Relaxed structures from a DFT study of a Si vacancy near the interface of SiO2 on Si0.5Ge0.5(001) strained to Si

They can include metastable forms and reference structures, such as a clean host or a free molecule. Learned potentials proposed many of the starting structures, and made any amorphous part.

A periodic cell (Ge44H6O69Si88, charge -4), relaxed in r2SCAN:
207
Lattice="10.8886 0 0 0 10.8886 0 0.5626 0.159 30.5215" pbc="T T T"
O 2.886 8.145 0.106
O 8.394 2.652 0.231
Si 4.384 4.068 0.644
Si 1.735 7.075 0.635
Si 1.339 1.241 0.712
Si 9.149 9.075 0.742
Si 3.947 9.297 0.655
Si 7.31 1.529 0.786
Si 7.504 7.359 0.796
Si 9.439 3.74 0.926
Si 2.794 5.341 1.86
Si 8.29 5.469 1.994
Ge 0.131 8.211 1.969
Ge 5.611 8.219 1.966
Si 2.807 10.857 1.994
Ge 5.718 2.76 2.06
Si 8.281 10.774 2.101
Ge 0.076 2.546 2.216
Ge 4.174 6.741 3.305
Ge 4.191 1.372 3.369
Si 1.516 4.037 3.378
Ge 9.68 6.78 3.43
Si 1.48 9.537 3.425
Si 7.009 4.146 3.471
Si 6.877 9.539 3.484
Ge 9.557 1.221 3.601
Si 2.844 8.155 4.72
Si 2.859 2.757 4.775
Si 8.275 2.767 4.849
Ge 0.134 5.35 4.827
Ge 5.525 5.405 4.824
Si 8.28 8.19 4.772
Ge 0.116 10.768 4.931
Ge 5.504 10.863 4.864
Ge 1.51 1.377 6.213
Ge 6.919 1.392 6.244
Si 4.142 4.077 6.235
Ge 1.525 6.796 6.195
Ge 6.941 6.825 6.207
Si 4.106 9.485 6.21
Si 9.609 4.056 6.259
Si 9.558 9.468 6.273
Ge 5.522 2.767 7.645
Si 2.81 5.407 7.629
Si 8.239 5.398 7.597
Ge 5.523 8.2 7.623
Ge 10.98 8.151 7.624
Si 2.784 10.83 7.6
Si 8.231 10.852 7.626
Ge 10.991 2.738 7.652
Ge 4.103 1.35 8.992
Si 1.479 4.085 9.046
Si 6.913 4.109 9.035
Ge 9.557 6.777 9.015
Si 1.447 9.526 9.023
Si 6.885 9.552 9.04
Ge 9.558 1.355 9.052
Ge 4.127 6.807 9.054
Si 2.813 2.74 10.427
Si 8.222 2.78 10.442
Ge 10.944 5.398 10.427
Si 2.78 8.224 10.438
Si 8.222 8.188 10.394
Ge 5.467 10.885 10.428
Ge 5.523 5.41 10.469
Ge 10.949 10.838 10.453
Ge 1.481 1.359 11.839
Ge 6.814 1.437 11.835
Ge 1.434 6.81 11.819
Si 9.522 9.5 11.821
Si 4.131 4.056 11.865
Si 9.557 4.104 11.861
Ge 6.89 6.858 11.863
Si 4.082 9.587 11.861
Si 8.116 10.85 13.126
Ge 10.972 2.755 13.21
Si 2.806 5.436 13.195
Ge 10.907 8.174 13.236
Ge 5.459 8.26 13.242
Si 8.227 5.463 13.264
Si 2.756 10.886 13.336
Ge 5.454 2.769 13.396
Ge 9.5 1.298 14.453
Si 1.476 4.117 14.588
Ge 4.037 6.893 14.628
Si 6.808 9.637 14.648
Si 6.881 4.21 14.711
Ge 9.52 6.848 14.732
Si 1.444 9.425 14.651
Ge 4.042 1.367 14.889
Si 10.842 10.776 15.806
Si 8.299 2.763 15.899
Ge 11.051 5.468 16.015
Si 8.131 8.327 16.04
Ge 5.652 5.787 16.056
Si 2.901 3.071 16.175
Si 2.909 8.361 16.158
Ge 5.517 10.889 16.285
O 0.931 0.99 16.538
Si 9.954 3.741 17.212
Si 4.061 4.703 17.336
Si 1.687 6.719 17.345
Si 9.314 9.881 17.313
Si 7.222 1.321 17.356
Ge 6.634 7.385 17.633
Si 0.672 2.109 17.677
O 2.168 2.744 17.669
O 8.347 0.217 17.866
O 2.877 5.708 17.908
Si 5.036 9.245 18.006
H 9.444 4.196 18.529
O 4.751 3.998 18.644
O 0.731 7.138 18.632
O 6.744 2.224 18.65
O 9.94 9.2 18.676
H 3.788 8.931 18.761
O 11.19 1.294 19.032
Si 6.144 3.564 19.336
O 5.779 10.126 19.302
O 7.215 4.767 19.365
Si 10.349 7.796 19.39
O 9.05 6.845 19.488
Si 7.469 6.331 19.862
O 5.938 6.976 20.335
Si 10.929 1.327 20.608
O 5.753 3.172 20.859
O 10.939 8.216 20.871
Si 5.633 10.447 20.86
O 9.346 1.34 20.98
O 4.606 0.769 21.233
O 0.723 2.674 21.16
O 0.648 10.847 21.254
O 7.032 0.113 21.456
O 7.924 6.048 21.49
Si 5.137 7.509 21.621
O 3.568 7.038 21.682
O 5.155 9.128 21.686
Si 4.754 2.294 21.757
O 3.268 2.893 21.77
O 1.76 5.036 21.822
Si 10.823 9.502 21.828
Si 8.509 0.364 21.967
O 9.249 9.817 22.049
Si 1.785 3.422 22.102
Si 2.65 6.117 22.634
Si 7.276 6.066 22.94
O 5.859 6.877 22.939
O 5.404 2.395 23.25
O 0.576 9.232 23.284
O 8.523 1.028 23.441
O 7.064 4.543 23.494
O 1.311 3.063 23.607
O 3.62 5.223 23.584
O 1.736 6.963 23.662
O 8.194 6.91 23.982
Si 6.226 3.382 24.236
H 1.74 3.485 24.358
Si 0.911 8.13 24.402
Si 8.138 1.162 24.992
Si 3.938 5.074 25.147
O 10.478 7.52 25.091
O 7.179 2.451 25.158
O 5.201 4.095 25.264
Si 8.939 7.144 25.377
O 7.386 10.686 25.465
O 1.768 8.825 25.573
O 2.638 4.347 25.81
O 4.205 6.508 25.821
O 9.478 1.438 25.863
O 8.856 5.721 26.153
O 5.702 8.684 26.205
O 8.278 8.339 26.278
Si 7.11 9.455 26.485
H 3.099 10.691 26.593
O 0.862 2.641 26.67
Si 4.733 7.581 26.91
Si 2.377 9.461 26.933
Si 10.255 2.147 27.092
Si 2.114 3.553 27.127
O 9.448 3.487 27.537
O 3.446 8.364 27.514
Si 9.096 5.074 27.612
O 3.296 2.619 27.694
O 5.491 4.082 27.935
O 5.57 6.752 28.025
O 1.198 9.827 27.986
O 7.031 10.105 27.971
O 10.414 1.021 28.24
O 5.462 1.37 28.218
O 1.737 4.651 28.232
O 10.323 5.925 28.253
Si 4.701 2.772 28.486
O 7.75 5.266 28.471
Si 6.154 5.377 28.668
Si 6.237 0.178 29.022
Si 11.136 10.666 29.018
Si 0.693 5.46 29.17
O 10.037 9.678 29.67
O 1.495 6.7 29.801
O 5.159 10.173 29.829
H 7.712 7.281 29.895
O 7.295 0.923 29.969
O 4.482 3.075 30.057
O 1.105 0.35 30.242
O 10.983 4.444 30.246
O 5.78 5.329 30.238
H 2.455 2.395 30.31

A periodic cell (Ge44H6O69Si88, charge -1, net moment 1 μB), relaxed in r2SCAN:
207
Lattice="10.8886 0 0 0 10.8886 0 0.5626 0.159 30.5215" pbc="T T T"
O 2.864 8.163 0.142
O 8.373 2.673 0.254
Si 1.698 7.087 0.605
Si 3.933 9.325 0.636
Si 1.322 1.219 0.704
Si 4.389 4.135 0.656
Si 9.145 9.093 0.748
Si 7.281 1.546 0.772
Si 7.501 7.346 0.758
Si 9.447 3.774 0.86
Si 2.792 5.389 1.877
Ge 5.619 8.226 1.937
Si 8.309 5.493 1.998
Ge 0.139 8.228 1.974
Si 2.813 10.878 2.015
Ge 5.718 2.792 2.062
Si 8.279 10.816 2.111
Ge 0.099 2.605 2.177
Ge 4.2 6.764 3.303
Ge 4.216 1.385 3.371
Si 1.521 4.071 3.39
Ge 9.707 6.788 3.43
Si 1.486 9.555 3.436
Si 7.016 4.162 3.475
Si 6.874 9.552 3.476
Ge 9.61 1.255 3.565
Si 2.872 8.174 4.74
Si 2.88 2.767 4.786
Ge 0.164 5.388 4.846
Ge 5.549 5.437 4.827
Si 8.298 8.193 4.786
Si 8.314 2.764 4.853
Ge 0.138 10.807 4.932
Ge 5.531 10.893 4.871
Ge 1.54 1.388 6.218
Ge 6.955 1.398 6.243
Si 4.183 4.09 6.228
Ge 1.558 6.816 6.204
Ge 6.964 6.829 6.213
Si 4.153 9.505 6.215
Si 9.655 4.066 6.254
Si 9.599 9.485 6.265
Ge 5.573 2.781 7.643
Si 2.861 5.429 7.633
Si 8.289 5.413 7.604
Ge 5.573 8.211 7.634
Ge 11.023 8.168 7.628
Si 2.833 10.856 7.609
Si 8.281 10.869 7.636
Ge 0.151 2.745 7.659
Ge 4.172 1.36 8.993
Si 1.536 4.091 9.041
Si 6.969 4.109 9.041
Ge 9.629 6.773 9.016
Si 1.498 9.535 9.02
Si 6.946 9.552 9.048
Ge 9.623 1.352 9.055
Ge 4.191 6.811 9.055
Si 2.879 2.748 10.419
Si 8.284 2.762 10.444
Ge 11.017 5.397 10.43
Si 2.833 8.223 10.429
Si 8.299 8.18 10.396
Ge 5.54 10.896 10.425
Ge 5.595 5.426 10.466
Ge 11.018 10.844 10.456
Ge 1.552 1.366 11.825
Ge 6.902 1.404 11.844
Si 4.213 4.057 11.846
Si 9.632 4.087 11.843
Ge 1.516 6.799 11.818
Si 9.618 9.482 11.819
Si 4.144 9.59 11.831
Ge 6.978 6.847 11.861
Si 8.215 10.81 13.135
Ge 11.046 2.743 13.201
Si 2.893 5.428 13.19
Ge 10.977 8.129 13.245
Ge 5.54 8.279 13.191
Si 8.314 5.43 13.251
Si 2.848 10.905 13.309
Ge 5.549 2.773 13.358
Ge 9.6 1.269 14.447
Si 1.555 4.105 14.569
Ge 4.254 6.808 14.586
Si 1.499 9.468 14.603
Si 6.923 9.557 14.642
Si 6.95 4.192 14.696
Ge 9.562 6.829 14.741
Ge 4.14 1.39 14.835
Si 10.846 10.688 15.823
Si 8.361 2.715 15.863
Ge 11.091 5.412 16
Si 2.891 8.172 16.012
Si 2.996 3.073 16.142
Ge 5.985 5.925 16.078
Si 7.977 8.056 16.089
Ge 5.642 10.908 16.189
O 0.941 0.798 16.679
Si 10.028 3.662 17.191
Si 4.259 4.734 17.226
Si 1.776 6.591 17.332
Si 9.252 9.695 17.254
Si 7.326 1.279 17.369
Si 4.452 9.247 17.432
O 2.24 2.688 17.594
Si 0.746 2.038 17.701
O 8.379 0.097 17.827
O 3.034 5.666 17.844
O 4.912 3.932 18.488
H 9.515 4.113 18.507
H 3.691 9.914 18.532
O 0.923 7.106 18.629
O 10.013 9.086 18.583
O 6.937 2.23 18.657
Ge 5.983 8.073 19.022
O 11.208 1.364 19.107
Si 6.266 3.579 19.273
O 7.262 4.878 19.262
O 9.249 6.679 19.303
Si 10.498 7.732 19.322
Si 7.715 6.369 19.753
O 6.287 9.692 19.854
O 4.805 7.319 20.19
Si 10.901 1.239 20.674
O 5.837 3.254 20.789
O 10.955 8.109 20.831
O 9.307 1.161 21.037
O 4.81 0.814 21.073
Si 5.734 10.369 21.206
O 0.66 10.73 21.207
O 0.651 2.55 21.342
O 7.725 6.387 21.386
O 3.278 2.888 21.472
Si 4.786 2.343 21.614
Si 4.565 7.678 21.734
Si 10.889 9.38 21.821
O 1.638 4.909 21.963
O 4.863 9.254 22.021
O 7.019 10.912 22.041
Si 1.846 3.287 22.121
O 3.035 7.271 22.098
O 9.317 9.659 22.117
Si 8.599 0.221 22.168
O 5.529 6.81 22.72
Si 7.003 6.175 22.82
Si 2.352 6.036 22.875
O 5.289 2.493 23.157
O 6.973 4.598 23.216
O 0.754 9.057 23.205
O 8.871 0.887 23.616
O 1.691 2.767 23.642
O 3.516 5.213 23.648
O 1.345 6.629 23.994
O 7.779 6.985 23.987
Si 6.217 3.448 24.077
H 2.12 3.231 24.367
Si 0.709 8.043 24.452
O 7.242 2.507 24.899
O 10.093 7.762 24.915
Si 8.142 1.17 25.017
O 5.317 4.209 25.193
Si 3.96 5.069 25.181
Si 8.649 7.221 25.318
O 7.238 10.768 25.45
O 1.496 8.696 25.687
O 2.747 4.216 25.848
O 4.14 6.517 25.86
O 9.323 1.439 26.088
O 8.767 5.794 26.093
O 5.478 8.812 26.225
O 8.005 8.35 26.296
Si 6.918 9.54 26.462
H 2.919 10.634 26.461
O 0.777 2.677 26.694
Si 4.59 7.643 26.931
Si 2.205 9.443 26.929
Si 2.048 3.562 27.144
Si 10.181 2.223 27.195
O 3.277 8.368 27.547
O 9.398 3.599 27.571
Si 9.001 5.174 27.567
O 3.145 2.62 27.862
O 5.297 4.186 27.946
O 1.097 9.909 28.023
O 6.922 10.179 27.956
O 1.644 4.774 28.12
O 5.458 6.86 28.066
O 5.415 1.479 28.253
O 10.203 6.037 28.259
O 10.397 1.169 28.413
O 7.628 5.335 28.397
Si 4.594 2.841 28.536
Si 6.043 5.462 28.64
Si 6.166 0.251 29.011
Si 0.611 5.534 29.096
Si 11.061 10.726 29.073
O 9.94 9.724 29.689
O 1.43 6.737 29.796
H 7.762 7.286 29.848
O 5.085 10.247 29.827
O 7.254 0.928 29.986
O 4.445 3.128 30.124
H 2.435 2.296 30.229
O 10.954 4.467 30.165
O 5.758 5.392 30.24
O 1.027 0.27 30.371

A periodic cell (Ge44H6O69Si88), relaxed in r2SCAN:
207
Lattice="10.8886 0 0 0 10.8886 0 0.5626 0.159 30.5215" pbc="T T T"
O 2.867 8.173 0.144
O 8.376 2.681 0.259
Si 1.701 7.098 0.604
Si 3.936 9.336 0.63
Si 1.324 1.23 0.7
Si 4.395 4.141 0.66
Si 9.148 9.1 0.748
Si 7.287 1.554 0.776
Si 7.506 7.352 0.755
Si 9.449 3.783 0.861
Si 2.796 5.398 1.874
Ge 5.623 8.235 1.928
Si 8.31 5.501 1.996
Ge 0.142 8.237 1.974
Si 2.817 10.888 2.009
Ge 5.724 2.8 2.066
Si 8.285 10.823 2.111
Ge 0.104 2.616 2.174
Ge 4.205 6.774 3.295
Ge 4.219 1.392 3.364
Si 1.526 4.08 3.384
Ge 9.71 6.795 3.425
Si 1.49 9.565 3.43
Si 7.021 4.171 3.474
Si 6.877 9.557 3.47
Ge 9.617 1.262 3.56
Si 2.877 8.182 4.73
Si 2.884 2.773 4.778
Si 8.32 2.77 4.845
Ge 0.166 5.394 4.837
Ge 5.552 5.447 4.82
Si 8.299 8.197 4.779
Ge 0.143 10.814 4.927
Ge 5.532 10.898 4.861
Ge 1.546 1.394 6.209
Ge 6.958 1.402 6.229
Si 4.188 4.098 6.215
Si 9.661 4.072 6.245
Ge 1.561 6.822 6.19
Ge 6.968 6.834 6.21
Si 4.155 9.513 6.206
Si 9.599 9.489 6.252
Ge 0.156 2.75 7.649
Ge 5.576 2.786 7.625
Si 2.862 5.434 7.616
Si 8.294 5.414 7.596
Ge 5.574 8.22 7.624
Ge 11.023 8.172 7.609
Si 2.836 10.862 7.599
Si 8.279 10.871 7.62
Ge 4.177 1.371 8.977
Ge 9.626 1.35 9.032
Si 1.544 4.096 9.025
Si 6.973 4.104 9.027
Ge 4.19 6.817 9.037
Ge 9.636 6.777 9.002
Si 1.493 9.538 9
Si 6.946 9.561 9.038
Si 2.883 2.752 10.405
Si 8.289 2.751 10.425
Ge 5.594 5.427 10.439
Ge 11.027 5.4 10.412
Si 2.824 8.227 10.404
Si 8.302 8.183 10.375
Ge 11.017 10.847 10.438
Ge 5.539 10.911 10.414
Ge 1.551 1.366 11.805
Ge 6.911 1.403 11.843
Si 4.22 4.065 11.825
Si 9.649 4.071 11.807
Ge 1.519 6.805 11.805
Ge 6.979 6.844 11.829
Si 9.618 9.483 11.799
Si 4.122 9.607 11.795
Ge 5.522 8.287 13.124
Si 8.225 10.801 13.131
Ge 11.051 2.738 13.187
Si 2.902 5.432 13.171
Si 8.332 5.416 13.193
Ge 10.983 8.142 13.227
Ge 5.555 2.787 13.342
Si 2.836 10.911 13.293
Ge 9.601 1.273 14.444
Si 1.559 4.115 14.544
Ge 4.242 6.854 14.549
Si 1.492 9.476 14.603
Si 6.875 9.55 14.597
Si 7.002 4.186 14.662
Ge 9.585 6.782 14.688
Ge 4.152 1.391 14.802
Si 10.776 10.631 15.816
Si 8.367 2.701 15.877
Ge 11.098 5.396 15.998
Ge 6.019 5.964 15.998
Si 7.878 7.915 15.971
Si 2.884 8.187 16.016
Si 3.018 3.084 16.09
Ge 5.619 10.898 16.175
O 0.806 0.655 16.819
Si 10.044 3.641 17.193
Si 4.278 4.772 17.239
Si 1.768 6.598 17.324
Si 9.137 9.595 17.254
Si 7.297 1.259 17.361
Si 4.44 9.251 17.449
O 2.249 2.62 17.503
Si 0.747 2.003 17.716
O 3.04 5.681 17.836
O 8.315 10.92 17.802
O 4.928 3.94 18.465
H 9.531 4.102 18.504
H 3.678 9.925 18.541
O 0.912 7.104 18.618
O 9.951 9.031 18.555
O 6.921 2.21 18.651
Ge 5.959 8.074 19.077
O 0.378 1.473 19.187
Si 6.264 3.562 19.28
O 7.256 4.864 19.26
O 9.243 6.642 19.301
Si 10.482 7.705 19.326
Si 7.715 6.345 19.777
O 6.268 9.693 19.87
O 4.781 7.312 20.212
Si 10.905 1.254 20.732
O 5.811 3.246 20.783
O 10.94 8.107 20.818
O 9.3 1.152 21.038
O 4.797 0.811 21.087
Si 5.721 10.37 21.233
O 0.652 10.717 21.203
O 7.722 6.375 21.398
O 0.624 2.529 21.482
O 3.259 2.881 21.485
Si 4.767 2.34 21.633
Si 4.55 7.672 21.764
Si 10.879 9.371 21.825
O 1.627 4.893 22.027
O 4.85 9.25 22.036
O 3.024 7.257 22.118
O 9.306 9.649 22.113
O 7.013 10.91 22.05
Si 8.595 0.215 22.177
Si 1.851 3.274 22.2
O 5.532 6.81 22.73
Si 7.004 6.171 22.843
Si 2.353 6.029 22.921
O 5.288 2.496 23.164
O 6.971 4.594 23.221
O 0.751 9.035 23.197
O 8.88 0.878 23.619
O 1.77 2.75 23.719
O 3.535 5.217 23.673
O 1.359 6.633 24.042
O 7.787 6.987 23.993
Si 6.222 3.443 24.09
H 2.181 3.236 24.441
Si 0.711 8.051 24.471
O 7.253 2.501 24.896
O 10.095 7.77 24.926
Si 8.155 1.167 25.025
O 5.331 4.204 25.211
Si 3.978 5.072 25.208
Si 8.653 7.223 25.331
O 7.253 10.765 25.456
O 1.497 8.734 25.689
O 2.762 4.228 25.874
O 4.165 6.523 25.874
O 9.34 1.444 26.088
O 8.769 5.792 26.095
O 5.481 8.825 26.238
O 8.005 8.347 26.308
Si 6.925 9.544 26.474
H 2.937 10.651 26.483
O 0.783 2.691 26.709
Si 4.597 7.654 26.947
Si 2.213 9.461 26.939
Si 10.187 2.231 27.202
Si 2.056 3.569 27.165
O 9.395 3.6 27.578
Si 9.003 5.176 27.571
O 3.276 8.372 27.551
O 3.151 2.622 27.878
O 5.294 4.203 27.958
O 1.106 9.921 28.036
O 6.935 10.189 27.964
O 1.657 4.783 28.14
O 5.462 6.877 28.087
O 5.431 1.494 28.255
O 10.208 6.041 28.257
O 10.399 1.177 28.421
O 7.631 5.344 28.402
Si 4.602 2.85 28.544
Si 6.048 5.475 28.651
Si 6.173 0.261 29.013
Si 0.614 5.546 29.1
Si 11.063 10.734 29.079
O 9.942 9.728 29.691
O 1.425 6.753 29.801
H 7.773 7.29 29.845
O 5.085 10.258 29.823
O 7.256 0.93 29.998
O 4.454 3.131 30.134
H 2.434 2.302 30.221
O 10.955 4.481 30.172
O 5.769 5.399 30.253
O 1.018 0.277 30.387

A periodic cell (Ge44H6O69Si88, charge +2), relaxed in r2SCAN:
207
Lattice="10.8886 0 0 0 10.8886 0 0.5626 0.159 30.5215" pbc="T T T"
O 2.855 8.181 0.145
O 8.374 2.682 0.256
Si 4.385 4.143 0.617
Si 1.693 7.096 0.567
Si 3.933 9.342 0.598
Si 1.312 1.213 0.659
Si 7.284 1.548 0.74
Si 7.491 7.341 0.721
Si 9.132 9.095 0.706
Si 9.456 3.783 0.831
Si 2.797 5.402 1.865
Ge 5.618 8.229 1.909
Ge 5.709 2.793 2.038
Si 8.304 5.5 1.979
Ge 0.126 8.236 1.951
Si 2.814 10.892 1.993
Si 8.288 10.819 2.098
Ge 0.117 2.612 2.151
Ge 4.216 1.392 3.341
Ge 4.203 6.778 3.27
Si 1.524 4.08 3.358
Si 7.011 4.162 3.435
Ge 9.706 6.794 3.401
Si 1.484 9.56 3.391
Si 6.873 9.552 3.442
Ge 9.622 1.268 3.526
Si 2.873 8.181 4.728
Si 2.878 2.771 4.774
Si 8.314 2.769 4.838
Ge 0.166 5.394 4.825
Ge 5.555 5.45 4.807
Si 8.295 8.193 4.775
Ge 5.532 10.897 4.847
Ge 0.143 10.808 4.914
Ge 1.539 1.386 6.191
Ge 6.954 1.395 6.211
Si 4.19 4.102 6.191
Si 9.66 4.073 6.222
Ge 1.557 6.815 6.174
Ge 6.964 6.828 6.195
Si 4.157 9.517 6.186
Si 9.598 9.492 6.233
Ge 0.149 2.746 7.649
Ge 5.575 2.785 7.625
Si 2.867 5.433 7.621
Si 8.298 5.414 7.602
Ge 5.567 8.217 7.625
Ge 11.026 8.17 7.61
Si 2.84 10.861 7.607
Si 8.281 10.872 7.626
Ge 4.176 1.378 8.971
Ge 9.625 1.352 9.03
Si 1.545 4.091 9.012
Si 6.972 4.103 9.017
Ge 4.189 6.819 9.033
Ge 9.636 6.782 8.996
Si 1.493 9.537 8.993
Si 6.942 9.558 9.026
Si 2.882 2.753 10.424
Si 8.285 2.752 10.441
Ge 11.033 5.403 10.419
Si 2.823 8.226 10.423
Si 8.298 8.182 10.387
Ge 5.541 10.913 10.423
Ge 5.599 5.43 10.451
Ge 11.021 10.848 10.451
Ge 1.554 1.363 11.811
Ge 6.905 1.407 11.849
Si 4.224 4.07 11.83
Si 9.653 4.075 11.806
Ge 1.521 6.802 11.812
Ge 6.98 6.844 11.836
Si 9.617 9.482 11.8
Si 4.122 9.613 11.797
Ge 5.523 8.29 13.146
Si 8.222 10.802 13.142
Ge 11.054 2.738 13.206
Si 2.907 5.434 13.195
Si 8.34 5.418 13.21
Ge 10.982 8.139 13.243
Si 2.843 10.915 13.317
Ge 5.553 2.791 13.366
Ge 9.593 1.279 14.447
Si 1.56 4.116 14.559
Ge 4.24 6.861 14.566
Si 1.501 9.469 14.608
Si 6.876 9.559 14.611
Si 7.007 4.193 14.675
Ge 9.59 6.783 14.704
Ge 4.156 1.393 14.824
Si 10.783 10.641 15.815
Si 8.376 2.707 15.896
Ge 11.107 5.399 16.024
Ge 6.025 5.974 16.013
Si 7.888 7.927 15.988
Si 2.892 8.196 16.039
Si 3.023 3.093 16.12
Ge 5.623 10.901 16.201
O 0.843 0.707 16.743
Si 10.05 3.648 17.217
Si 4.287 4.781 17.267
Si 9.156 9.606 17.278
Si 7.304 1.267 17.384
Si 1.777 6.609 17.351
O 2.256 2.637 17.528
Si 4.452 9.251 17.477
Si 0.756 2 17.72
O 3.052 5.694 17.849
O 8.323 10.926 17.804
O 4.946 3.941 18.473
H 9.534 4.113 18.523
H 3.671 9.945 18.542
O 0.919 7.112 18.634
O 9.972 9.039 18.564
O 6.937 2.223 18.66
O 11.238 1.389 19.142
Ge 5.976 8.087 19.108
O 7.268 4.879 19.248
Si 6.282 3.574 19.3
O 9.253 6.657 19.308
Si 10.494 7.717 19.354
Si 7.73 6.35 19.791
O 6.267 9.721 19.86
O 4.789 7.325 20.22
Si 10.91 1.255 20.714
O 5.833 3.26 20.798
O 10.952 8.127 20.836
O 9.309 1.167 21.034
O 4.8 0.831 21.081
Si 5.725 10.394 21.235
O 0.666 10.738 21.225
O 0.647 2.571 21.368
O 7.722 6.376 21.404
O 3.275 2.916 21.465
Si 4.772 2.357 21.638
Si 4.555 7.69 21.776
Si 10.889 9.394 21.848
O 1.632 4.925 21.981
O 4.864 9.267 22.035
O 7.021 10.932 22.042
Si 1.849 3.305 22.144
O 3.026 7.285 22.118
O 9.314 9.67 22.119
Si 8.602 0.236 22.177
O 5.535 6.823 22.736
Si 2.351 6.044 22.901
Si 7.002 6.175 22.851
O 5.282 2.504 23.171
O 6.97 4.6 23.228
O 0.753 9.053 23.22
O 8.88 0.906 23.617
O 1.715 2.766 23.655
O 3.53 5.222 23.65
O 1.356 6.634 24.028
O 7.793 6.996 23.991
Si 6.217 3.45 24.097
H 2.146 3.224 24.384
Si 0.715 8.048 24.476
O 7.24 2.506 24.913
O 10.103 7.765 24.942
Si 8.143 1.171 25.02
O 5.323 4.219 25.211
Si 3.963 5.075 25.185
Si 8.657 7.223 25.328
O 7.244 10.76 25.433
O 1.505 8.715 25.702
O 2.749 4.214 25.84
O 4.131 6.519 25.875
O 9.315 1.428 26.105
O 8.761 5.787 26.091
O 5.479 8.815 26.209
O 8.005 8.343 26.309
Si 6.92 9.536 26.443
H 2.932 10.66 26.47
O 0.772 2.674 26.684
Si 4.592 7.655 26.927
Si 2.224 9.463 26.931
Si 2.044 3.558 27.125
Si 10.18 2.225 27.19
O 9.402 3.599 27.587
Si 8.995 5.17 27.559
O 3.292 8.39 27.561
O 3.136 2.617 27.857
O 5.282 4.204 27.949
O 6.922 10.182 27.941
O 1.122 9.922 28.044
O 1.644 4.771 28.109
O 5.464 6.881 28.071
O 5.426 1.502 28.251
O 10.19 6.043 28.263
O 10.405 1.185 28.428
O 7.628 5.332 28.404
Si 4.584 2.852 28.516
Si 6.043 5.477 28.622
Si 6.17 0.26 28.978
Si 0.612 5.54 29.064
Si 11.058 10.73 29.058
O 9.925 9.719 29.662
O 1.433 6.745 29.774
H 7.757 7.273 29.814
O 5.085 10.265 29.81
O 7.259 0.915 29.979
O 4.42 3.135 30.116
H 2.412 2.265 30.159
O 10.975 4.486 30.168
O 5.761 5.404 30.235
O 0.98 0.247 30.409
